hexagonal tungsten bronze-type AlF3, neutral Al vacancy defect (site 1 of 2), periodic cell with 24 atoms; DFT (PBEsol); average outward displacement of the defect's nearest neighbors -0.048 Å; maximum displacement of a host atom from its unrelaxed position 0.321 Å
Li2TaNbO6 in R3, neutral Li vacancy defect (site 2 of 2), periodic cell with 40 atoms; DFT (PBEsol); average outward displacement of the defect's nearest neighbors 0.110 Å; maximum displacement of a host atom from its unrelaxed position 0.145 Å
Zn2SSe in P-4m2, neutral Zn vacancy defect, (001)-oriented, in-plane biaxial strain of -0.8%, supercell size 32 atoms; DFT (PBEsol); average outward displacement of the defect's nearest neighbors -0.139 Å; maximum displacement of a host atom from its unrelaxed position 0.223 Å
InGa3S4 in P3m1, neutral Ga vacancy defect (site 2 of 3), periodic cell with 32 atoms; PBE+D3(BJ); average outward displacement of the defect's nearest neighbors 0.059 Å; maximum displacement of a host atom from its unrelaxed position 0.999 Å
stannite Cu2HgSiTe4, neutral Hg vacancy defect, periodic cell with 32 atoms; DFT (PBE); average outward displacement of the defect's nearest neighbors -0.239 Å; maximum displacement of a host atom from its unrelaxed position 0.252 Å
beta-Si3N4, neutral N vacancy defect (site 2 of 2), periodic cell with 28 atoms; DFT (PBE); average outward displacement of the defect's nearest neighbors -0.096 Å; maximum displacement of a host atom from its unrelaxed position 0.189 Å
BaSrTi2O6 in Imm2, neutral O vacancy defect (site 3 of 3), periodic cell with 30 atoms; DFT (PBE); average outward displacement of the defect's nearest neighbors 0.081 Å; maximum displacement of a host atom from its unrelaxed position 0.114 Å
MoSTe in P-3m1, neutral S vacancy defect, biaxially strained by -0.8% in the (0001) plane (ordered-cell indices), supercell of 24 atoms; PBE+D3(BJ); average outward displacement of the defect's nearest neighbors -0.022 Å; maximum displacement of a host atom from its unrelaxed position 0.048 Å
half-Heusler HfPdSn in F-43m, neutral Sn vacancy defect, periodic cell with 24 atoms; DFT (r2SCAN); average outward displacement of the defect's nearest neighbors 0.018 Å; maximum displacement of a host atom from its unrelaxed position 0.023 Å
TiTaC in Imma, neutral Ta vacancy, 24-atom cell; DFT (PBEsol); average outward displacement of the defect's nearest neighbors 0.003 Å; maximum displacement of a host atom from its unrelaxed position 0.127 Å
BiFe2AlO6 in R3, neutral Al vacancy defect, periodic cell with 40 atoms; DFT (PBE); average outward displacement of the defect's nearest neighbors 0.292 Å; maximum displacement of a host atom from its unrelaxed position 0.441 Å
In3NPAs in P3m1, neutral N vacancy defect, periodic cell with 24 atoms; DFT (r2SCAN); average outward displacement of the defect's nearest neighbors 0.015 Å; maximum displacement of a host atom from its unrelaxed position 0.519 Å
CoNi3Pd4 in R-3m, neutral antisite Ni on the Co sublattice, periodic cell with 32 atoms; DFT (PBEsol); average outward displacement of the defect's nearest neighbors 0.008 Å; maximum displacement of a host atom from its unrelaxed position 0.016 Å
SnGeHf2O8 in Cmm2, neutral Hf vacancy (site 2 of 2), 24-atom cell; DFT (PBE); average outward displacement of the defect's nearest neighbors 0.118 Å; maximum displacement of a host atom from its unrelaxed position 0.163 Å
WMo3Te8 in Imm2, neutral Mo vacancy defect (site 1 of 2), periodic cell with 24 atoms; rVV10; average outward displacement of the defect's nearest neighbors -0.053 Å; maximum displacement of a host atom from its unrelaxed position 0.076 Å
Ge3Si3N8 in P-6, neutral antisite Ge on the Si sublattice, periodic cell with 28 atoms; DFT (PBEsol); average outward displacement of the defect's nearest neighbors 0.082 Å; maximum displacement of a host atom from its unrelaxed position 0.094 Å
ZrTaNb2N4 in P-6m2, neutral Zr vacancy defect, periodic cell with 32 atoms; DFT (r2SCAN); average outward displacement of the defect's nearest neighbors 0.037 Å; maximum displacement of a host atom from its unrelaxed position 0.056 Å
HfSiC2 in P63mc, neutral antisite Si on the C sublattice (next to 3 Hf and 1 Si), periodic cell with 32 atoms; DFT (PBEsol); average outward displacement of the defect's nearest neighbors 0.324 Å; maximum displacement of a host atom from its unrelaxed position 0.626 Å
InGaPSb in R3m, neutral antisite Ga on the In sublattice (next to 1 P and 3 Sb), periodic cell with 32 atoms; DFT (PBEsol); average outward displacement of the defect's nearest neighbors -0.127 Å; maximum displacement of a host atom from its unrelaxed position 0.173 Å
Si2CGe in Cm, neutral Ge vacancy defect (site 2 of 3), periodic cell with 36 atoms; DFT (PBEsol); average outward displacement of the defect's nearest neighbors -0.374 Å; maximum displacement of a host atom from its unrelaxed position 0.559 Å
corundum-type In2O3, neutral In vacancy defect, periodic cell with 30 atoms; DFT (PBE); average outward displacement of the defect's nearest neighbors 0.218 Å; maximum displacement of a host atom from its unrelaxed position 0.253 Å
GaAl3PAs3 in Pm, neutral Al vacancy (next to 4 As), 32-atom cell; DFT (PBEsol); average outward displacement of the defect's nearest neighbors -0.289 Å; maximum displacement of a host atom from its unrelaxed position 0.309 Å
TiIrO4 in Cmmm, neutral Ti vacancy defect, periodic cell with 24 atoms; DFT (PBEsol); average outward displacement of the defect's nearest neighbors 0.154 Å; maximum displacement of a host atom from its unrelaxed position 0.199 Å
cubic AlN in F-43m, neutral N vacancy defect, periodic cell with 32 atoms; DFT (PBE); average outward displacement of the defect's nearest neighbors 0.013 Å; maximum displacement of a host atom from its unrelaxed position 0.013 Å